DFT results

2H-niobium ditelluride by r2SCAN+rVV10 → E_exf 22.11 meV/Å²
α-sodium metavanadate by r2SCAN+rVV10 → separation between the self-trapped electron level and the bottom of the conduction band 1.53 eV, self-trapping energy of the electron polaron 0.66 eV, depth of the self-trapped electron level on V 1.53 eV
Pd2Te [Pnma, #62] by DFT-r2SCAN → volume per atom 18.5 Å³ per atom
CaIr [R-3m, #166] by r2SCAN+rVV10 → maximum atomic magnetic moment μ_max 0.58 μB, spontaneous magnetization 0.18 T, absolute spin polarisation at the Fermi level 29 %, magnetic energy difference ΔE = E_other − EFM (lowest-energy other order) 5 meV per magnetic atom
stannite copper magnesium tin selenide by DFT-r2SCAN → calculated minimum vertical gap between the valence and conduction bands 0.22 eV
SnSb2Te4 [R-3m, #166] by vdW-DF-cx → vacuum-level shift from one side of a freestanding layer to the other 0.00 eV
elpasolite Rb2NaYF6 [Fm-3m] by DFT-r2SCAN → electronic contribution to the dielectric constant from r2SCAN 2.06
Zr2InN [P63/mmc], (0001) surface by the study of adsorption in HSE06 (starting from r2SCAN's structures) → hydrogen adsorption energy calculated with the HSE06 hybrid functional -1.604 eV
BaMgO2 [Cmcm] by DFT-r2SCAN → modulus of elasticity in shear 45 GPa, E 117 GPa
Sc4S [R-3m, #166] by DFT-r2SCAN (remark: the magnetic order is undecided) → magnetic moment 0.00 μ_B/atom
MgMo2O4 (100) [Fd-3m, #227] by r2SCAN+U+rVV10 → valence band maximum below the vacuum level 4.03 eV
ordered Hf0.5Zr0.5 [P-6m2, #187] by DFT-r2SCAN → density ρ 9.79 g/cm3, formation energy with respect to competing phases 32 meV atom⁻¹, atomisation energy per atom 6.04 eV/atom, total density of states (TDOS) at EF 0.68 per eV per atom
Cu2SnSe2S [Cc, #9] by DFT-HSE06 → calculated E_gap 0.30 eV
AgFe(SeO3)2 [Pna21], neutral Fe vacancy, Fe-rich by r2SCAN+U → defect formation energy 7.04 eV
TlSb (thallium antimonide) [C2/m, #12] by DFT-HSE06 → calculated E_gap 0.00 eV
PrAsO3 [P21/c, #14] by r2SCAN+rVV10 (remark: 4f moments left out) → magnetic moment 0.00 μ_B/atom